Computed values

compound	space group	case	method	remark	result
monoclinic PdAlTe₄	C2/m	-2.4% biaxial strain in the (001) plane	r²SCAN	-	D(E) averaged from about 0.2 eV below to about 0.2 eV above EF 0.438 states/eV per atom
hexagonal Pd2Ge	P-62m	-2% biaxial strain in the (0001) plane	r²SCAN	-	D(E) averaged from about 0.2 eV below to about 0.2 eV above EF 0.212 states/eV per atom; ΔE vs. the undeformed cell 5.361 meV/atom; avg. in-plane stress (+ = tension) -2.685 GPa
Hf2TaSe3Te3	P3m1	-4.5% biaxial strain in the (0001) plane, other dimensions held	TM	doubtful	D(E) averaged from about 0.2 eV below to about 0.2 eV above EF 0.445 states/eV per atom
tetragonal NbTiGe	I4/mmm	on the lattice of NbNiGe	HSE06	-	D(E) averaged from about 0.2 eV below to about 0.2 eV above EF 0.560 states/eV per atom